* low-density amorphous InGaZnO4 (5.24 g/cm³), In atom (bonded to 5 O at 2.03 to 2.42 Å), sample 2, generated by quenching, no defect introduced: LAK on r2SCAN geometries (remark: such values missed their lab check, which had only other elements; a learned potential made the glass) ¹¹⁵In NMR quadrupolar coupling parameter C_Q -315 MHz